DFT results

interstitial H near the Al2O3/Si(001) interface, 0.8 Å into the amorphous Al2O3 from interface 2, the lower (001) face of Si against Al2O3, bonded to 1 O at charge +1, bonded to 1 Si at charge -1 by HISS (remark: one site in one model; its depth differs with its charge; the same calculation in HSE06 missed its lab check) -> transition level above valence band of Si (+1/-1) 0.39 eV
chlorinated m-HfO2(-111) with 9.2 Cl/nm², reaction Hf(NH2)* + 3 Cl* → Hf vacancy + HfCl3(NH2)(g) at a top Hf atom (originally bonded to 4 O and 3 Cl), 1.31 nm² cell by ωB97M-V//r2SCAN+rVV10 (remark: not checked against measurements; a state may be metastable; includes the strain of a crowded layer; may include a rearrangement of the surface) -> desorption energy of the etch product 2.43 eV
clean (111) surface of iridium, band of the umbrella of CH3 bonded to O (one mode per cell) at the reacting site before the step OMe* + H* → MeOH (earlier: MeOH dissociates at a bond to H), 1.0 nm² cell by PBEsol (remark: not checked against measurements) -> infrared intensity (per cell, field normal to the surface) 0.2 km/mol
XeF2 on a GaN(0001) slab with NH2 on three out of four top Ga atoms and NH3 on the others, coverage 0.95 per nm², intact by r2SCAN+rVV10 (remark: the slab has an unscreened polarization field; at best metastable, as a reacted form is lower in r2SCAN+rVV10) -> shortest nonbonded distance from adsorbate Xe to surface H 3.09 Å, largest change in Xe-F bond length on adsorption 0.022 Å
SiGe (F-43m) with a substitutional beryllium concentration of 1.5×10²¹ cm⁻³ (6.25% of the germanium sublattice), ordered alloy, periodic array of neutral dopants, at the undoped r2SCAN lattice, no spin-orbit coupling by LAK on r2SCAN geometries (remark: not checked against measurements) -> Fermi level below the valence band edge (undoped host with as many holes in jellium) 0.655 eV
CoSi2 [Fm-3m], O trapped at a vacancy of Co by RPBE on rescaled r2SCAN geometries (remark: not checked against measurements) -> log10 of the vacancies per host atom needed to trap half of the O (100 °C) -15.7, log10 of the vacancies per host atom needed to trap half of the O (400 °C) -8.7, log10 of the vacancies per host atom needed to trap half of the O (800 °C) -5.4
second activated complex formed as water breaks the Si–O bond of Si(OSiH3)(OH)F-OSiH3 (a cluster mimicking SiO2) with the help of NH3 in an aqueous medium, 3 further explicit waters, etchant at 1 mol/L, associative path; at this point: Si-O breaks by ωB97M-V/SMD//B3LYP-D4 -> Si-O Wiberg bond order (bond to the leaving group) 0.21, intrinsic atomic orbital charge on the central Si 1.94 e, intrinsic atomic orbital charge on the leaving O -1.03 e
interstitial N2 molecule in a-InZnO with In:Zn = 1:1, mean over sites beside voids by HSE06 (relaxed in HSE06) (remark: a learned potential made the glass; not checked against measurements; a lower hop is often missed; one hop doesn't show how mobile it is) -> lowest single-hop barrier (charge 0, N2 moves to another place) 1.60 eV
bare wurtzite ZnO(10-10), reaction AlCl3 → AlCl2* + Cl* (dissociative adsorption), 1.34 nm² cell by r2SCAN+rVV10 -> highest occupied level of the slab (before the step, relative to vacuum) -5.91 eV, lowest unoccupied level of the slab (before the step, relative to vacuum) -4.68 eV, change in the cell's outward dipole (at the transition state, from the surface before the step) -0.31 e Å
amorphous SiO_x (x = 1.5) in a supercell of composition Si44O66, reaction Si-Si + HCl → Si-Cl + H-Si of one molecule with one Si-Si bond, at one 2.38 Å bond picked for a low transition state, with the attacked Si bonded to 3 O and 1 Si, and the leaving Si to 2 O and 2 Si at angles of 108°, 108° and 115° to the bond, at the transition state by r2SCAN+rVV10 (remark: the glass is a bond-switching model; other bonds change too; the highest of 2 saddles) -> Bader charge of the attacked Si 3.05 e, Bader charge of the leaving Si 1.87 e, Bader charge of the molecule's Cl -0.63 e, Bader charge of the transferred H -0.63 e
carbon interstitial (C_i) in the vicinity of the SiO2–4H-SiC(11-20) interface, 0.7 Å into the amorphous SiO2 from interface 2, bonded to 1 C + 1 O at charge +2, bonded to 1 C + 1 O + 1 Si at charge -2 by HISS (remark: one site in one model; shallow levels aren't counted) -> stable charge with the Fermi level at the VBM of 4H-SiC 2 e, stable charge with the Fermi level at the CBM of 4H-SiC -1 e
rutile GeO2 [P42/mnm, #136], cadmium substituting for germanium, charge -2, atom: Ge with 6 O at 1.80 to 1.94 Å, 2.9 Å from the defect by HSE06 ΔSCF on r2SCAN geometries (remark: such values missed their lab check) -> core-level Ge 2p binding-energy shift (relative to the perfect crystal) -0.97 eV
β-Si3N4(0001) functionalized with 6.0 NH2 and 6.0 NH per square nanometer, reaction N-H* + N-InMe2* → (N)2InMe* + CH4 (later ligand exchange; following N-H* + InMe3 → N-InMe2* + CH4; the grafted In is bonded to one N and two NH2 of the surface), 1.50 nm² cell by transition-state theory on HSE06-D3(BJ)//r2SCAN+rVV10 with a ωB97M-V cluster correction (remark: r2SCAN+rVV10 missed its lab check on barriers) -> log10 of the rate constant of crossing the barrier in s⁻¹ (100 °C) -6.1, log10 of the rate constant of crossing the barrier in s⁻¹ (200 °C) -2.1, log10 of the rate constant of crossing the barrier in s⁻¹ (300 °C) 0.5, log10 of the rate constant of crossing the barrier in s⁻¹ (400 °C) 2.3
Al3InAs4 [P-43m, #215], germanium substituting for arsenic, an ordered alloy by r2SCAN with HSE06 band edges (remark: this method missed its lab check on levels) -> zero phonon line (electron capture at charge 0) 1.66 eV, relaxation energy (electron capture at charge 0) 0.22 eV, mean phonon energy (electron capture at charge 0) 28 meV, lower bound on the Huang Rhys factor (electron capture at charge 0) 7.7, classical barrier to nonradiative capture (electron capture at charge 0) 2.37 eV, emission width at 300 K (electron capture at charge 0) 0.26 eV
reaction Si(SiH3)(OH)2-SiH3 + HF2⁻ (Si-Si cleavage, aqueous, Si cluster model), no further explicit waters, etchant at 1 mol/L, associative path by LC-ωPBE-D3(BJ)/SMD//B3LYP-D4 (remark: this method missed its lab check; with so few waters the barrier may be far off) -> Gibbs energy barrier at 25 °C (largest rise from the reactants or any minimum reached first) 56.5 kJ/mol, log10 of the Eyring rate per bond in s⁻¹ (25 °C, 1 mol/L of etchant) 2.9
4-atom In cluster on bare W-terminated WC(0001), unreacted with the surface by PBEsol (remark: the same calculation in r2SCAN+rVV10 missed its lab check; a larger cell may hold a lower, longer shape) -> energy of the heaped or upright form less the flat-lying form 1.16 eV
the aqueous cleavage of the Si-O bond of Si(OH)2F-OSi(OH)3 (a cluster model of SiO2) by H3PO4, 3 further explicit waters, etchant at 1 mol/L, an alternative to the lowest path found, associative path by PBE0-D3(BJ)/SMD//B3LYP-D4 (remark: this method missed its lab check) -> Gibbs energy barrier at 25 °C (largest rise from the reactants or any minimum reached first) 60.3 kJ/mol
α-cristobalite SiO2(101) with 4.9 single silanols per nm², band of the rock of CH3 bonded to N (mixed with the antisymmetric N-C stretch of CH3 bonded to N; the 3rd highest in wavenumber of 3 such; 6 modes per cell) at the reacting site after the step B-O-H* + Hf(NMe2)4 → B-O-Hf(NMe2)3* + HNMe2 (earlier: BCl3 binds at O-H and loses Cl as HCl, then H2O replaces the grafted group's Cl with OH, releasing HCl (twice)), 1.6 nm² cell by r2SCAN+rVV10 (remark: such values missed their lab check in r2SCAN+rVV10; the product may have lower forms) -> harmonic wavenumber of the band's lowest mode 1073 cm-1, harmonic wavenumber of the band's highest mode 1101 cm-1
surface step CH2CH* → CH2* + CH* on molybdenum/silicon-terminated tetragonal MoSi2(110) by r2SCAN+rVV10//rev-vdW-DF2 (remark: the same calculation in rev-vdW-DF2 missed its lab check) -> activation barrier from the adsorbed reactant 0.80 eV
amorphous InGaZnO4 with 6.9 OH/nm², band of the Hf-O stretch of OH bonded to Ga and Hf (one mode per cell) at the reacting site after the step O-H* + HfCl4 → O-HfCl3* + HCl, 1.2 nm² cell by PBEsol (remark: not checked against measurements; one small patch, and a learned potential made the glass; the product may have lower forms) -> infrared intensity (per cell, field normal to the surface) 13 km/mol
(0001) face of bare rhenium, ordered monolayer of the amine C18H39N (R-NH2 → RNH2*, R = octadecyl), 4.36 molecules per nm², 2 per cell by rev-vdW-DF2 (remark: not checked against measurements) -> reaction energy per molecule (from the uncoated surface and the gas, negative if favourable) -2.39 eV, reaction energy per area (from the uncoated surface and the gas, negative if favourable) -10.4 eV/nm², work function of the uncoated surface 5.27 eV
Ru [P63/mmc, #194], ordered alloy with Sn on 1 of 16 Ru sites, neutral Ru15Sn cell of symmetry P-6m2, in tension along [0001], other stresses relaxed by r2SCAN (remark: run without spin, though a magnetic state lies lower at the highest stress) -> transverse strain (perpendicular to the load and to [2-1-10], at 11.2% tensile strain) -2.2 %, transverse strain (perpendicular to the load and to [2-1-10], at 12.5% tensile strain) -2.4 %, transverse strain (perpendicular to the load and to [2-1-10], at 15% tensile strain) -2.8 %, transverse strain (perpendicular to the load and to [2-1-10], at 17.5% tensile strain) -3.2 %
anatase TiO2 [I41/amd, #141], nitrogen–aluminum defect pair (N(O)–Al(Ti)), charge +1, spin 1/2, about Cs symmetry, nucleus: N with 1 O at 1.33 Å, 1 Al at 1.88 Å and 1 Ti at 1.95 Å, part of the defect and with the most spin by HSE06 -> isotropic ¹⁴N hyperfine coupling a 26.0 MHz, axial ¹⁴N hyperfine coupling b (A∥ = a + 2b) 34.1 MHz, quadrupole coupling eQVzz/h of ¹⁴N -4.91 MHz, field-gradient asymmetry η 0.81, net spin on the atom (in its Voronoi cell) 0.644 electrons, net s spin on the atom (in its PAW sphere) 0.017 electrons
vacancy-compensated Ba-doped Hf0.75Zr0.25O2 in the antipolar Pbca structure, 3.12% Ba on cation sites, 1.56% V_O on O sites, stress-free, one quasi-random Hf23Zr8BaO63 cell by HSE06 on r2SCAN+rVV10 geometries (remark: not checked against measurements) -> highest filled level relative to the polar Pca21 phase's (aligned at the anions) -0.09 eV, lowest empty level relative to the polar Pca21 phase's (aligned at the anions) 0.20 eV